{"compound": "the aqueous cleavage of the Si-O bond of Si(CH3)2(OH)-OSiH3 (a cluster model of a low-k organosilicate) by HF with HCl", "system": "3 further explicit waters, etchant at 1 mol/L, its parts already together, associative path", "method": "ωB97M-V/SMD//B3LYP-D4", "remark": "this method missed its lab check", "Gibbs free energy of the reactant complex relative to the separated reactants at 25 °C [kJ/mol]": 17.9, "Gibbs free energy of the first transition state (Si-F bond formation and H transfer) relative to the separated reactants at 25 °C [kJ/mol]": 59.1, "G_rel of the 1st intermediate (adduct, T = 25 °C, referenced to separated reactants) [kJ/mol]": 51.5, "ΔG of TS2 vs. separated reactants (H transfer, 25 °C) [kJ/mol]": 56.6, "free energy of intermediate 2 (an adduct) with respect to the isolated reactants at 25 °C [kJ/mol]": 54.4, "ΔGPC relative to isolated reactants (T = 25 °C) [kJ/mol]": -1.2}
{"compound": "Sn-O bond breaking by aqueous HF/H3O⁺ etchant in the SnF3-OSi(OH)3 cluster model of Sn silicate", "system": "3 extra explicit H2O, [preassociated etchant] = 1 M, via initial coordination of the entering group to the metal", "method": "ωB97M-V/C-PCM//B3LYP-D4", "remark": "this method missed its lab check; includes the metal's uptake of water; the metal may hold too few waters; forms with a further bridge, which can be much lower, were left out", "Gibbs free energy of the reactant complex relative to the separated reactants at 25 °C [kJ/mol]": -83.4, "Gibbs free energy of the first transition state (Sn-F bond formation and H transfer) relative to the separated reactants at 25 °C [kJ/mol]": -53.5, "Gibbs free energy of the first intermediate (bond intact, new non-water ligand on the metal) relative to the separated reactants at 25 °C [kJ/mol]": -97.7, "free energy of intermediate 2, with the bond unbroken and a new non-aqua ligand on the metal centre, relative to the isolated reactants at 25 °C [kJ/mol]": -86.4, "Gibbs free energy change from the isolated reactants to transition state 3 (tin–oxygen bond scission) at 25 °C [kJ/mol]": -69.4, "ΔGPC relative to isolated reactants (T = 25 °C) [kJ/mol]": -101.3}
{"compound": "Si-Si scission of Si(OH)3-SiH2PH2 by HF2⁻, aqueous phase, P:Si cluster model", "system": "microsolvated by 3 extra waters, 1 mol/L etchant, associative route", "method": "ωB97M-V/C-PCM//B3LYP-D4", "remark": "this method missed its lab check", "Gibbs free energy of the reactant complex relative to the separated reactants at 25 °C [kJ/mol]": 5.1, "Gibbs free energy of the first transition state (Si-F bond formation and H transfer) relative to the separated reactants at 25 °C [kJ/mol]": 45.4, "G_rel of the 1st intermediate (adduct, T = 25 °C, referenced to separated reactants) [kJ/mol]": 30.5, "relative Gibbs energy of TS2 (Si-Si cleavage, 25 °C, separated reactants = 0) [kJ/mol]": 51.4, "ΔG of the second intermediate vs. separated reactants (bond broken, new group bound to the center, 25 °C) [kJ/mol]": 25.5, "ΔGPC relative to isolated reactants (T = 25 °C) [kJ/mol]": -113.4}
{"compound": "the aqueous cleavage of the Si-H bond of SiH-H on an edge of a ten-atom cage cut from silicon and capped with H, as on a (100) face (a cluster model of silicon) by OH⁻ with N(CH3)4⁺", "system": "3 further explicit waters, etchant at 1 mol/L, its parts already together, associative path", "method": "PBE0-D3(BJ)/SMD//B3LYP-D4", "remark": "this method missed its lab check", "Gibbs free energy of the reactant complex relative to the separated reactants at 25 °C [kJ/mol]": 24.7, "Gibbs free energy of the first transition state (Si-O bond formation) relative to the separated reactants at 25 °C [kJ/mol]": 50.1, "G_rel of the 1st intermediate (adduct, T = 25 °C, referenced to separated reactants) [kJ/mol]": 17.0, "Gibbs free energy of TS2 (Si–H bond cleavage) relative to the separated reactants at 25 °C [kJ/mol]": 53.7, "ΔG of the second intermediate vs. separated reactants (bond broken, new group bound to the center, 25 °C) [kJ/mol]": 41.3, "ΔGPC relative to isolated reactants (T = 25 °C) [kJ/mol]": -52.3}
{"compound": "oxidative attack of H2O2 together with HCl on the Si–Si bond of the silicon model cluster SiH2(OH)-SiH3 in water", "system": "3 extra explicit H2O, preassociated etchant at 1 mol/L, multistep oxidation", "method": "r2SCAN-D4/SMD//B3LYP-D4", "remark": "this method missed its lab check", "Gibbs free energy of the reactant complex relative to the separated reactants at 25 °C [kJ/mol]": 14.0, "Gibbs free energy of the first transition state (Si-O bond formation and H transfer) relative to the separated reactants at 25 °C [kJ/mol]": 36.8, "G_rel of the 1st intermediate (adduct, T = 25 °C, referenced to separated reactants) [kJ/mol]": 40.0, "free energy of intermediate 2 (an adduct) with respect to the isolated reactants at 25 °C [kJ/mol]": 40.2, "Gibbs energy of the third transition state relative to the separated reactants (2 Si-O bonds form, Si-Si breaks, O-O breaks and H transfer, 25 °C) [kJ/mol]": 49.8, "ΔGPC relative to isolated reactants (T = 25 °C) [kJ/mol]": -523.5}
{"compound": "H3O⁺-mediated Si–O bond hydrolysis in SiF3–OSi(OH)3 (SiO2 cluster model) in aqueous solution", "system": "microsolvated with 1 extra H2O, 1 mol·L⁻¹ etchant, associative (via adduct)", "method": "ωB97M-V/C-PCM//B3LYP-D4", "remark": "this method missed its lab check; with so few waters the separated reactants lie too high, so the etchant seems too reactive", "Gibbs free energy of the reactant complex relative to the separated reactants at 25 °C [kJ/mol]": 28.0, "Gibbs free energy of the first transition state (Si-O bond formation) relative to the separated reactants at 25 °C [kJ/mol]": 61.0, "G_rel of the 1st intermediate (adduct, T = 25 °C, referenced to separated reactants) [kJ/mol]": 60.2, "ΔG(separated reactants → TS2) at 25 °C with 2 H transfers in TS2 [kJ/mol]": 113.5, "free energy of intermediate 2 (an adduct) with respect to the isolated reactants at 25 °C [kJ/mol]": 77.0, "Gibbs free energy change from the isolated reactants to transition state 3 (silicon–oxygen bond scission) at 25 °C [kJ/mol]": 77.0}
{"compound": "oxidation of the Si–Si bond in the silicon cluster model Si(OH)3–SiH2SiH3 by aqueous peracetic acid", "system": "microsolvated by 3 additional H2O, c(etchant) = 1 mol/L, oxidation in multiple steps", "method": "r2SCAN-D4/SMD//B3LYP-D4", "remark": "this method missed its lab check", "Gibbs free energy of the reactant complex relative to the separated reactants at 25 °C [kJ/mol]": 11.2, "Gibbs free energy of the first transition state (Si-O bond formation and H transfer) relative to the separated reactants at 25 °C [kJ/mol]": 55.7, "ΔGIM relative to the sum of the isolated reactants (adduct intermediate, T = 25 °C) [kJ/mol]": 40.6, "relative Gibbs energy of TS2 at 25 °C (forming Si–O, breaking Si–Si and O–O, separated reactants = 0) [kJ/mol]": 32.4, "ΔGPC relative to isolated reactants (T = 25 °C) [kJ/mol]": -515.6}
{"compound": "Ge(OH)3-OSiH3 + H2O (aqueous Ge–O cleavage, SiGe oxide cluster model)", "system": "associative mechanism, in pure water, 6 extra water molecules treated explicitly", "method": "LC-ωPBE-D3(BJ)/SMD//B3LYP-D4", "remark": "this method missed its lab check", "Gibbs free energy of the reactant complex relative to the separated reactants at 25 °C [kJ/mol]": 16.8, "G_rel of the 1st intermediate (adduct, T = 25 °C, referenced to separated reactants) [kJ/mol]": 30.9, "free energy of intermediate 2 (an adduct) with respect to the isolated reactants at 25 °C [kJ/mol]": 39.8, "relative Gibbs energy of the third transition state (hydrogen transfer, 25 °C, separated reactants = 0) [kJ/mol]": 47.1, "ΔG(separated reactants → adduct IM3) at 25 °C [kJ/mol]": 42.7, "Gibbs free energy of the fourth transition state (Ge-O bond cleavage) relative to the separated reactants at 25 °C [kJ/mol]": 46.2}
{"compound": "reaction in water in which HF and H3O⁺ jointly split the Zr–N bond of a ZrF3-NH2 cluster mimicking an oxidized zirconium nitride surface", "system": "3 extra explicit H2O, [preassociated etchant] = 1 M, via initial coordination of the entering group to the metal", "method": "ωB97M-V/SMD//B3LYP-D4", "remark": "this method missed its lab check; includes the metal's uptake of water; the metal may hold too few waters", "Gibbs free energy of the reactant complex relative to the separated reactants at 25 °C [kJ/mol]": -166.1, "Gibbs free energy of the first transition state (Zr-F bond formation and H transfer) relative to the separated reactants at 25 °C [kJ/mol]": -152.8, "free energy at 25 °C of the intermediate with the bond unbroken and a new non-aqua ligand on the metal centre, relative to the isolated reactants [kJ/mol]": -179.0, "ΔG(TS2, Zr–N cleavage + H transfer) vs. separated reactants at 25 °C [kJ/mol]": -127.2, "ΔGPC relative to isolated reactants (T = 25 °C) [kJ/mol]": -228.5}
{"compound": "Si–H bond-breaking reaction of the model silicon cluster Si(SiH3)F2-H with NH2O⁻ in water", "system": "microsolvated by 3 extra waters, 1 mol/L etchant, associative route", "method": "r2SCAN-D4/SMD//B3LYP-D4", "remark": "this method missed its lab check", "Gibbs free energy of the reactant complex relative to the separated reactants at 25 °C [kJ/mol]": 21.7, "G_rel of the 1st intermediate (adduct, T = 25 °C, referenced to separated reactants) [kJ/mol]": -58.8, "Gibbs free energy of TS2 (Si–O bond formation with H transfer) relative to the separated reactants at 25 °C [kJ/mol]": -18.6, "free energy of intermediate 2 (an adduct) with respect to the isolated reactants at 25 °C [kJ/mol]": -35.0, "Gibbs energy of the third transition state relative to the separated reactants, Si-H breaks and H transfer, 25 °C [kJ/mol]": -24.6, "ΔGPC relative to isolated reactants (T = 25 °C) [kJ/mol]": -143.6}
{"compound": "the aqueous cleavage of the Si-H bond of Si(SiH3)3-H (a cluster model of silicon) by water", "system": "no further explicit waters, etchant at 1 mol/L, direct path with no adduct", "method": "PBE0-D3(BJ)/SMD//B3LYP-D4", "remark": "this method missed its lab check", "Gibbs free energy of the reactant complex relative to the separated reactants at 25 °C [kJ/mol]": 8.9, "ΔG‡ vs. separated reactants (Si–O formation, Si–H cleavage, H transfer, 25 °C) [kJ/mol]": 182.5, "ΔGPC relative to isolated reactants (T = 25 °C) [kJ/mol]": -15.8}
{"compound": "Si-Cl acid hydrolysis of Si(SiH3)3-Cl with H3O⁺ (halogen-etched Si cluster model, aqueous)", "system": "no further explicit solvent waters, etchant at 1 M, direct pathway, no adduct", "method": "ωB97M-V/SMD//B3LYP-D4", "remark": "this method missed its lab check; with so few waters the separated reactants lie too high, so the etchant seems too reactive", "Gibbs free energy of the reactant complex relative to the separated reactants at 25 °C [kJ/mol]": 28.3, "G(TS) − G(separated reactants) at 25 °C for forming Si-O, breaking Si-Cl and transferring H [kJ/mol]": 189.9, "ΔGPC relative to isolated reactants (T = 25 °C) [kJ/mol]": 63.8}